DFT results

formula  space group  theory  result
ZnMg2La8  C2/m  r2SCAN  occupation n_5d per La atom 2.5; La 5d-band center vs. E_F (occupied states) -0.93 eV; occupation n_4f per La atom 0.1; La 4f-band center vs. E_F (occupied states) -0.59 eV; occupation n_3d per Zn atom 10; Zn 3d-band center vs. E_F (occupied states) -6.92 eV
Pt3GaB  R32  r2SCAN  occupation n_2p per B atom 2.4; B 2p-band center vs. E_F (occupied states) -5.63 eV
Y4GeAs2  I-42d  r2SCAN  occupation n_4d per Y atom 2.1; occupation n_4s per Ge atom 1.3; Ge 4s-band center vs. E_F (occupied states) -8.58 eV; occupation n_4p per Ge atom 3.2; Ge 4p-band center vs. E_F (occupied states) -2.19 eV; occupation n_4s per As atom 1.5
K3USi2O8  P-3m1  r2SCAN+U  occupation n_3p per Si atom 0.9; occupied Si 3p band centre relative to the VBM -3.88 eV; occupation n_2p per O atom 5.0; occupied O 2p band centre relative to the VBM -2.54 eV
Nb3CrMn8  Cm  r2SCAN  occupation n_4d per Nb atom 4.4; Nb 4d-band center vs. E_F (occupied states) -1.98 eV; occupation n_3d per Cr atom 5.0; Cr 3d-band center vs. E_F (occupied states) -1.77 eV; occupation n_3d per Mn atom 5.7; Mn 3d-band center vs. E_F (occupied states) -2.82 eV
Pt3RhSc2Si4  P-4m2  r2SCAN  occupation n_3d per Sc atom 1.8; Sc 3d-band center vs. E_F (occupied states) -2.25 eV; occupation n_4d per Rh atom 8.4; Rh 4d-band center vs. E_F (occupied states) -3.46 eV; occupation n_5d per Pt atom 8.9; Pt 5d-band center vs. E_F (occupied states) -4.94 eV
triclinic WO3  P-1  r2SCAN  occupation n_5d per W atom 3.0; occupied W 5d band centre relative to the VBM -4.31 eV; occupation n_2p per O atom 4.8; occupied O 2p band centre relative to the VBM -2.65 eV
Rb2TeOF4  Cmcm  r2SCAN  occupation n_2p per O atom 5.0; occupied O 2p band centre relative to the VBM -0.67 eV; occupation n_2p per F atom 5.7; occupied F 2p band centre relative to the VBM -2.89 eV
KCe2Br6  C2/m  r2SCAN+U  occupation n_4p per Br atom 5.5; occupied Br 4p band centre relative to the VBM -5.28 eV
BiPt4La6  Cmcm  r2SCAN  occupation n_5d per La atom 2.0; La 5d-band center vs. E_F (occupied states) -2.59 eV; occupation n_4f per La atom 0.2; La 4f-band center vs. E_F (occupied states) -2.48 eV; occupation n_5d per Pt atom 8.9; Pt 5d-band center vs. E_F (occupied states) -3.70 eV
ZnMgSe2  I-42d  r2SCAN+rVV10  occupation n_3d per Zn atom 10; occupied Zn 3d band centre relative to the VBM -5.97 eV; occupation n_4p per Se atom 5.3; occupied Se 4p band centre relative to the VBM -1.89 eV
TiGdO3Cl  C2/m  r2SCAN  occupation n_5d per Gd atom 1.2; occupied Gd 5d band centre relative to the VBM -2.28 eV; occupation n_4f per Gd atom 7.1; occupied Gd 4f band centre relative to the VBM -2.15 eV; occupation n_3d per Ti atom 1.9; occupied Ti 3d band centre relative to the VBM -2.70 eV
Pt4Zr3Hf3  Pm  r2SCAN  occupation n_5d per Hf atom 3.0; Hf 5d-band center vs. E_F (occupied states) -2.47 eV; occupation n_4d per Zr atom 3.0; Zr 4d-band center vs. E_F (occupied states) -2.15 eV; occupation n_5d per Pt atom 8.8; Pt 5d-band center vs. E_F (occupied states) -4.26 eV
IrLa6S5  C2/m  r2SCAN+rVV10  occupation n_5d per La atom 2.0; occupation n_4f per La atom 0.2; La 4f-band center vs. E_F (occupied states) -2.58 eV; occupation n_5d per Ir atom 8.0; Ir 5d-band center vs. E_F (occupied states) -2.61 eV; occupation n_3p per S atom 4.5
Rb  Fm-3m  r2SCAN  occupation n_4p per Rb atom 6.0; Rb 4p-band center vs. E_F (occupied states) -13.67 eV
Sn5Ca4Ge2  P2/m  r2SCAN  occupation n_4p per Ge atom 3.3; Ge 4p-band center vs. E_F (occupied states) -2.95 eV
NpAsP  P4/nmm  r2SCAN  occupation n_3p per P atom 3.4; P 3p-band center vs. E_F (occupied states) -2.13 eV
Cs2Ag2TiS4  P42/mcm  r2SCAN+rVV10  occupation n_3p per S atom 4.9; occupied S 3p band centre relative to the VBM -2.59 eV
Bi4PtPd3  Cm  r2SCAN  occupation n_6p per Bi atom 3.0; Bi 6p-band center vs. E_F (occupied states) -3.58 eV
Cs2NaCmAt6  Fm-3m  r2SCAN+rVV10  occupation n_6p per At atom 5.5; occupied At 6p band centre relative to the VBM -1.23 eV
C2H7O8PSr  P21/c  r2SCAN+rVV10  occupation n_2p per O atom 4.9; occupied O 2p band centre relative to the VBM -3.06 eV
PbTl2At4  Cmmm  r2SCAN+rVV10  occupation n_6s per Tl atom 2.0; occupied Tl 6s band centre relative to the VBM -4.70 eV; occupation n_6p per Tl atom 1.0; occupied Tl 6p band centre relative to the VBM -3.57 eV; occupation n_6s per Pb atom 2.0; occupied Pb 6s band centre relative to the VBM -7.98 eV
InBa6N  C2/m  r2SCAN+rVV10  occupation n_2p per N atom 4.7; N 2p-band center vs. E_F (occupied states) -2.38 eV
MnMgLa2Sr2O8  Pmm2  r2SCAN+U  occupation n_2p per O atom 5.1; occupied O 2p band centre relative to the VBM -1.80 eV